| Crystal | Space group | Case | Theory | Remark | Result |
|---|---|---|---|---|---|
| LiBiTe2 | R-3m | - | GGA-PBEsol | - | formation energy -0.5 eV per atom |
| Pt$_{2}$In | P-1, #2 | - | GGA-PBEsol | - | volume 16 Å³ per atom |
| K$_{2}$CaH$_{3}$F | Immm, #71 | -0.5% biaxial strain in the (001) plane | HSE06+BSE | - | binding energy of the lowest direct exciton 1.158 eV; energy of the lowest bright exciton 3.354 eV; refractive index at 589 nm with excitons 1.878 |
| 4H-Ge | - | +1.2% biaxial strain in the (11-20) plane | Tersoff (force field) | - | lowest optical phonon at the zone centre (negative if imaginary) 75.01 cm⁻¹ |
| BaAgZn$_{2}$ | R-3m, #166 | - | GGA-PBEsol | - | elastic constant C13 21.25 GPa; elastic constant C33 58.28 GPa; elastic constant C44 7.98 GPa; Drude plasma energy (mean over directions) 5.027 eV; Drude plasma energy (in the basal plane) 5.624 eV; Drude plasma energy (along c) 3.541 eV |
| FrCs$_{3}$At$_{4}$ | Im-3m, #229 | - | HSE06 | - | volume 54 Å³ per atom |
| Sc4O4I3Br | Cm | - | MACE-MPA-0+D3(BJ) (machine-learned potential) | - | formation energy -2.9 eV per atom |
| BaCaNi$_{2}$Si$_{2}$ | P4mm, #99 | - | GGA-PBEsol | - | bulk modulus 28 GPa |
| YSi$_{2}$ | P6/mmm, #191 | +1.6% uniaxial strain along [0001] | optB88-vdW | doubtful | energy relative to the unstrained cell 1.712 meV/atom |
| ZnCdCu$_{4}$O$_{6}$ | Pmm2, #25 | - | rMS-RPBEl | - | volume 12 Å³ per atom |
| Rb$_{2}$PbCd$_{2}$Se$_{4}$ | C2/m, #12 | - | r2SCAN+rVV10 | - | volume 31 Å³ per atom |
| PbZn$_{3}$Se$_{2}$Te$_{2}$ | Amm2, #38 | - | PET-OMAD-S (machine-learned potential) | - | volume 27 Å³ per atom |
| MgCd2ZnS4 | Pmm2 | - | GGA-PBEsol | without LO-TO splitting | highest zone-center phonon frequency 346 cm⁻¹ |
| Hf$_{5}$Cd | P4/mmm, #123 | - | GGA-PBEsol | - | lowest optical phonon at the zone centre (negative if imaginary) 51.90 cm⁻¹ |
| CaGa$_{2}$Se$_{2}$Te$_{2}$ | Cccm, #66 | - | GGA-PBEsol | - | mean electron effective mass 0.31 electron masses |
| CsRbPdF$_{4}$ | Pmmm, #47 | - | LC-ωPBE | - | calculated band gap 10.1 eV |